DFT results

LDA gives the (111) surface of pyrite-type PtSb2 (Pa-3) (11.2 Å film) (remark: doubtful: it includes the strain energy of another functional's geometry) a specific surface energy of 1.24 J/m2.